Simulation summary

1. RuIr2Co2 (10-10) in P-3m1, 9.2 Å film: r2SCAN meta-GGA (remark: doubtful: it includes the strain energy of another functional's geometry) surface energy 2.93 J/m2
2. BaAu2GeTe4 in I222, (010) surface, 4.0 Å film: r2SCAN+SOC (remark: doubtful: it includes the strain energy of another functional's geometry) surface energy 0.19 J/m2
3. NaAlSi in P4/nmm, (100) surface, 10.3 Å film: PET-OMAD-S (machine-learned potential) surface energy 0.71 J/m2
4. CaAuSb (11-20) in P63mc, 9.3 Å film: AM05 surface energy 0.88 J/m2
5. HfNb6Mo2 in C2/m, (001) surface, 9.3 Å film: DFT (PBEsol) surface energy 2.58 J/m2
6. CuGaGe in F-43m, (110) surface, 6.1 Å film: DFT-LDA (remark: doubtful: it includes the strain energy of another functional's geometry) surface energy 1.06 J/m2
7. MgCu2In in P63/mmc, (11-20) surface, 10.9 Å film: mBEEF (remark: doubtful: it includes the strain energy of another functional's geometry) surface energy 1.08 J/m2
8. YInBi2 (110) in P4/mmm, 11.8 Å film: DFT-LDA (remark: doubtful: it includes the strain energy of another functional's geometry) surface energy 0.58 J/m2